Computed values

Pb3Ge5 in P3m1 was studied in DFT-PBEsol, where its density of states within about 0.2 eV of the Fermi energy equals 0.174 states/eV per atom.
Within PW91, WTiSi2 in P-6m2 is found to have a density of states within about 0.2 eV of the Fermi energy of 0.456 states/eV per atom and an average electron speed at the Fermi level of 4.273 10⁵ m/s.
Within DFT-PBEsol, La3In in P6_3/mmc (biaxially strained by -1.2% in the (10-10) plane) is found to have a density of states within about 0.2 eV of the Fermi energy of 1.274 states/eV per atom, a strain energy per atom of 1.839 meV atom⁻¹ and a mean biaxial stress (tension positive) of -0.875 GPa.
Within DFT-PBE, CsCl-type TaW is found to have a density of states within about 0.2 eV of the Fermi energy of 0.732 states/eV per atom, an average electron speed at the Fermi level of 6.753 10⁵ m/s and a total-energy difference E − E_P2/m of -44.94 meV atom⁻¹.
Within DFT-PBEsol, RuWO5 in I4mm (strained +0.75% in shear between [100] and [001]) is found to have a density of states within about 0.2 eV of the Fermi energy of 0.589 states/eV per atom, a spin polarisation in the vicinity of the Fermi level of -8.65 %, a highest spin moment of any atom of 0.404 μ_B, a strain energy per atom of 0.034 meV atom⁻¹ and a shear component of the stress tensor of 0.098 GPa.
Within DFT-PBEsol, Li2TlPb in Fm-3m (in the Li2CdPb lattice) (remark: doubtful) is found to have a density of states within about 0.2 eV of the Fermi energy of 0.372 states/eV per atom and an average electron speed at the Fermi level of 11.52 10⁵ m/s.
WN in F-43m was studied in DFT-PBEsol, where its density of states within about 0.2 eV of the Fermi energy equals 0.917 states/eV per atom, its average electron speed at the Fermi level equals 4.706 10⁵ m/s and its total-energy difference E − E_P63mc equals 472.0 meV atom⁻¹.
Within DFT-PBEsol, A15 Mo3Pt is found to have a density of states within about 0.2 eV of the Fermi energy of 1.020 states/eV per atom.
Within DFT (LDA), Re2S3Se in P3m1 is found to have a density of states within about 0.2 eV of the Fermi energy of 0.725 states/eV per atom.
TaNbP2 in Pmm2 was studied in rSCAN, where its density of states within about 0.2 eV of the Fermi energy equals 0.097 states/eV per atom.
ZrVH3 in Cmcm was studied in optB88-vdW, where its density of states within about 0.2 eV of the Fermi energy equals 0.542 states/eV per atom, its spin polarisation in the vicinity of the Fermi level equals 22.64 % and its highest spin moment of any atom equals 0.493 μ_B.
PtNiAl3 in P3m1 (under uniaxial strain of +1.6% in the [1-100] direction, other dimensions fixed) was studied in DFT-PBE, where its density of states within about 0.2 eV of the Fermi energy equals 0.221 states/eV per atom, its strain energy per atom equals 2.639 meV atom⁻¹ and its uniaxial stress (tension positive) equals 3.483 GPa.
In in I4_1/amd was studied in RPBE, where its density of states within about 0.2 eV of the Fermi energy equals 0.562 states/eV per atom and its average electron speed at the Fermi level equals 12.64 10⁵ m/s.
LiMgH2 in P4/mmm (in the LiZnH2 lattice) was studied in LAK, where its density of states within about 0.2 eV of the Fermi energy equals 0.189 states/eV per atom and its average electron speed at the Fermi level equals 6.818 10⁵ m/s.
Within rSCAN, VGa2 in P6_422 is found to have a density of states within about 0.2 eV of the Fermi energy of 0.751 states/eV per atom.
Within DFT-PBE, La2MnAlO6 in P4/mmm (at p = 4 GPa) is found to have a density of states within about 0.2 eV of the Fermi energy of 0.176 states/eV per atom.